crystal; symmetry; case; method; result
(114) MgCdS2 surface; P-4m2; MgCdS2 termination above MgCdS2, from the bulk band edges; HSE; IP 6.8 eV
(001) La6SbP2Te3 surface; C2/m; Sb termination above La; r2SCAN+rVV10; vacuum work function 4.6 eV